First-principles data

Task: estimate the r2SCAN meta-GGA result for the point defect Ni_Al (site 1 of 2) in AgAl4 (I4/m) (1 in 32).
Answer: average DOS within approximately ±0.4 eV of the Fermi level 0.324 states/eV per atom

Task: estimate the AM05 result for Nb2Mo2CN3 (P3m1).
Answer: average DOS within approximately ±0.4 eV of the Fermi level 0.418 states/eV per atom

Task: estimate the r2SCAN meta-GGA result for the point defect V_B^{×} in Ba2Pd6AuB (R-3m) (40-atom cell).
Answer: average DOS within approximately ±0.4 eV of the Fermi level 0.346 states/eV per atom

Q: What does r2SCAN meta-GGA give for the point defect V_Zr^{×} in ZrPd6Au2 (C2/m) (36-atom cell)?
A: The average DOS within approximately ±0.4 eV of the Fermi level is 0.679 states/eV per atom.

Q: What does TPSS give for the point defect Rh_Mg^{×} (next to 3 Ag, 4 Au, 6 Mg and 1 Rh) in Mg4RhAu2Ag (R-3m) (32-atom cell)?
A: The average DOS within approximately ±0.4 eV of the Fermi level is 0.395 states/eV per atom.

Q: What does r2SCAN meta-GGA give for the point defect P_Te in Cu2ZnSnSe3Te (Cm) (1 in 4)?
A: The average DOS within approximately ±0.4 eV of the Fermi level is 0.279 states/eV per atom.

Task: estimate the HSE06 hybrid DFT result for the point defect V_Zn^{×} in Mg2Rh2Zn (P4/mbm) (40-atom cell).
Answer: average DOS within approximately ±0.4 eV of the Fermi level 0.392 states/eV per atom

Q: What does optB88-vdW give for the point defect In_Al (5-fold site) in Ti2CoCu3Al2 (Pm) (25% In)?
A: The average DOS within approximately ±0.4 eV of the Fermi level is 0.721 states/eV per atom.